According to r²SCAN+rVV10, single Ga atom on S-deficient freestanding monolayer 1T-PtS2, one S atom removed from the top surface (transition state for permeation through the layer) has a height above the sheet's mid-plane of 0.25 Å, a Bader charge of Ga of 1.02 e, a Hirshfeld moment of Ga of 0.03 μB, a net spin moment of 1 μB, a shortest Ga-Pt distance of 2.33 Å and a deformation energy of the sheet of 3.76 eV.
According to ωB97M-V//PBE0-D3(BJ), the gas-phase reaction WF5(NEtMe) → WF5 + NEtMe (remark: not checked against measurements; unsure, as CCSD(T) disagrees) has a bond dissociation enthalpy at 298 K of 285.3 kJ/mol, a Gibbs energy of reaction at 298 K and 1 bar of 224 kJ/mol, a Gibbs energy of reaction at 500 K and 1 bar of 183 kJ/mol and a Gibbs energy of reaction at 700 K and 1 bar of 142 kJ/mol.